Simulation summary

## KNbTe2 (R-3m, #166), (10-14) surface
r2SCAN results
remark: perhaps lowered by a distortion
surface energy per unit area: 0.24 J m-2

## Na3Cd4VS8 (P-4, #81)
HSE06 results
calculated band gap Eg: 1.88 eV